Simulation summary

DFT (r2SCAN) run on Li2Lu2STe3 [C2] (remark: without LO-TO splitting) finished: highest Γ-point phonon frequency = 301 cm-1
PET-MAD-S 1.6 (machine-learned potential) run on tetragonal NbRuCo₂ [P4/mmm], under +1.5% shear between [001] and [110] (remark: without LO-TO splitting) finished: highest Γ-point phonon frequency = 253 cm-1
hybrid DFT (HSE06) run on D022 TaAl3 [I4/mmm], -0.5% biaxial strain in the (100) plane (remark: without LO-TO splitting) finished: highest Γ-point phonon frequency = 367 cm-1
MACE-MPA-0 (machine-learned potential) run on tetragonal Zr₂Ti₂GeSi [P4mm] (remark: without LO-TO splitting) finished: highest Γ-point phonon frequency = 305 cm-1
DFT-PBEsol run on Cs2ThBr5I [I4mm], -1.6% uniaxial strain along [100] (remark: without LO-TO splitting) finished: highest Γ-point phonon frequency = 191 cm-1
PET-OMat-S (machine-learned potential) run on tetragonal Ru₂CoAl₃ [P4/mmm] (remark: without LO-TO splitting) finished: highest Γ-point phonon frequency = 360 cm-1
DFT-PBEsol run on rhombohedral Pb₅Mg₂S₅Se₂ [R3m] (remark: without LO-TO splitting) finished: highest Γ-point phonon frequency = 290 cm-1
DFT-PBEsol run on rhombohedral HfZrRh₂Sb₂ [R3m] (remark: without LO-TO splitting) finished: highest Γ-point phonon frequency = 218 cm-1
DFT-PBEsol run on RbNCO [R3m] (remark: without LO-TO splitting) finished: highest Γ-point phonon frequency = 2220 cm-1
DFT-PBEsol run on tetragonal VMoN [P4/nmm] (remark: without LO-TO splitting) finished: highest Γ-point phonon frequency = 625 cm-1
DFT-PBEsol run on SrInSn [P63mc] (remark: without LO-TO splitting) finished: highest Γ-point phonon frequency = 145 cm-1
PET-OMat-S (machine-learned potential) run on trigonal Pd₂In₃ [P-3m1], [11-20] axis strained by +2%, remaining dimensions unchanged (remark: without LO-TO splitting) finished: highest Γ-point phonon frequency = 167 cm-1
MACE-MPA-0 (machine-learned potential) run on K2Li2PtO4 [C2/m], +1% uniaxial strain along [001] (remark: without LO-TO splitting) finished: highest Γ-point phonon frequency = 640 cm-1
DFT-PBEsol run on orthorhombic KBa₂SbO₅ [Immm] (remark: without LO-TO splitting) finished: highest Γ-point phonon frequency = 599 cm-1
DFT-PBEsol run on orthorhombic Hg₄CdSSe₄ [Imm2] (remark: without LO-TO splitting) finished: highest Γ-point phonon frequency = 247 cm-1
DFT (r2SCAN) run on rhombohedral Ti₂PtAl₃ [R-3m] (remark: doubtful: a missing or small moment may come from starting with too little spin, or none; without LO-TO splitting) finished: highest Γ-point phonon frequency = 544 cm-1